HSE06 predicts that the (10-11) rhombohedral Li2SrAg2P2 surface (R-3m) (7.4-Å-thick slab) has an electron affinity of 2.76 eV.
r²SCAN+rVV10 predicts that monoclinic Fe2Nb2O7 (C2/m) has a formation energy of -2.26 eV/atom.
PBEsol gives a vanadium substitutional on Hf in trigonal Hf2Zr3CrN6 (P-3m1) (1 in every 6 substituted) a density of states within about 0.4 eV of the Fermi level of 0.323 states/eV per atom, a spin polarisation near the Fermi level of -8.21 %, a net spin moment of the cell of 6.387 μB and a largest spin moment on one atom of 1.869 μB.
PBEsol predicts that rhombohedral Ca3Ag7Zn2 (R-3m) has an elastic constant C33 of 112.6 GPa, an elastic constant C44 of 25.18 GPa, a Poisson's ratio (Hill average) of 0.366, a longitudinal speed of sound in a polycrystal of 3.828 km/s, a transverse speed of sound in a polycrystal of 1.760 km/s and an elastic Debye temperature of 217.4 K.